Formula; Symmetry; Functional; Energy of mixing from GaAl2BP4 and GaIn2BP4 in the Pm structure [meV/atom]
GaAlInBP4; Pm; DFT (LDA); -8.044